At the LDA level, SrOs2O6 (space group P-31m) (remark: doubtful: the gap is so narrow that the bands may be crossed or inverted) shows a calculated smallest direct gap of 0.174 eV.

At the AM05 level, the neutral potassium vacancy in potassium calcium arsenide (KCaAs) (space group P4/nmm) (24-atom cell, from the pure elements) (remark: doubtful: it includes the strain energy of another functional's geometry) shows a formation energy of 2.15 eV.

According to r²SCAN, niobium replacing rhodium in B2 RhIn (1 in 16) has a substitution energy of 1.93 eV.

According to HSE12, a 2D slab of Ga₆Te₄SeS (space group Cm) (1 layer) has a calculated smallest direct gap of 2.599 eV and a hole mass (harmonic mean over directions) of 0.502 m_e.

According to r²SCAN, the (001) surface plane of Zr-In compound Zr₂In (space group C2/m) (13.8 Å film) has a surface energy of 1.52 J/m².

According to GGA-PBEsol, a neutral interstitial oxygen atom in yttrium ruthenium iodide (Y₆RuI₁₀) (space group P-1) (34-atom cell, from the pure elements) has a formation energy of -4.85 eV.

According to PET-MAD-S 1.6 (machine-learned potential), AuCuSeS₃ (space group P2₁/m) has a lowest optical phonon at the zone centre (negative if imaginary) of 66.17 cm⁻¹.

According to GGA-PBEsol, the (001) surface plane of Fe-Rh-Al compound FeRh₂Al₈ (space group Immm) (5.3 Å film) (remark: not the ground state) has a density of states within about 0.2 eV of the Fermi level of 0.387 states/eV per atom and a largest spin moment on one atom of 0.505 μB.

At the HSE level, the (11-20) surface plane of InAl₃As₃Sb (space group P3m1) (8.3 Å film) shows a calculated band gap of 1.98 eV.

At the HSE level, In substituting for Ga in MgGa2SiN4 (space group I-42m) (1 in 10) shows a substitution energy of 1.54 eV.

At the r²SCAN level, V substituting for La in La2Cu2O5 (space group Pbam) (1 in 8) (remark: doubtful: the result may have an error that comes from the set-up or the analysis) shows a mean distance from the doped site to its 10 nearest neighbours of 2.453 Å.

According to GGA-PBEsol, the neutral ruthenium vacancy in lanthanum bismuth ruthenium oxide (LaBiRu₂O₆) (space group Imm2) (30-atom cell) has a density of states within about 0.4 eV of the Fermi level of 0.537 states/eV per atom, a spin polarisation near the Fermi level of 2.77 %, a net spin moment of the cell of 0.157 μB and a largest spin moment on one atom of 0.546 μB.